r²SCAN run on RuSi [No. 221], added Ga atom, on a Si site, having kicked out the Si atom finished: magnetic moment of Ga = 0 μB, relaxation volume = 26.1 Å³, shortest Ga-Ru distance = 2.59 Å, shortest Ga-Si distance = 2.70 Å